DFT results

Within DFT (PBE), InAlO3 (R3c) is found to have a volume per atom of 10.5 Å³ per atom.